Computed values

When CdSiF6 (space group R-3) is calculated with SG4, the formation energy from the elements is -2.75 eV per atom.

We ran r²SCAN on TiCo2Ga (space group Fm-3m) (+4.5% biaxial strain in the (001) plane, other dimensions held) (remark: doubtful) and found that its softest optical mode frequency at q = 0 (negative if unstable) is 180.9 cm^-1.

When Rb2SeBr4 (space group I4/mmm) is calculated with rSCAN, the electron effective mass m* is 0.69 m0.

When Ag2Al2Se3Te (space group C2) is calculated with AM05 (remark: doubtful: it includes the strain energy of another functional's geometry), the formation energy from the elements is -0.48 eV per atom.